1. RhAl (Pm-3m), vacancy-mediated cobalt diffusion, on Rh's site, paired with a vacancy of Rh: PBEsol on r2SCAN geometries local magnetic moment on Co in the transition state 0 μB
2. Cu (Fm-3m), Co-N pair (Co on Cu's site and interstitial N), 108-site supercell, 3.12 Å apart, sharing 3 host neighbours, N beside 6 Cu: r²SCAN (remark: a lower filling of the d orbitals may be missing) Co site moment, m(Co) 1.89 μB, N site moment, m(N) 0.01 μB
3. Ni3Si (Pm-3m), Co_i diffusion: RPBE on r2SCAN geometries μ(Co) in the lowest-energy state 0.75 μB
4. Ti (P63/mmc), Co on Ti's site at the I2 stacking fault on (0001): r²SCAN (remark: this method probably overstates the magnetism) μ(Co) at the nearest site to the fault plane 1.85 μB, magnetic moment of the cobalt atom at a site remote from the fault plane 1.55 μB
5. Ru (P63/mmc), solute Co on the (0001) surface, unreconstructed, with the A step (close-packed, with a square microfacet), on the vicinal (01-19) surface with terraces 10.5 Å wide on average, between A and B steps in turn, one Co per 8.1 Å of step, with Co in place of a step-edge Ru atom: GGA-PBEsol Co site moment, m(Co) 1.3 μB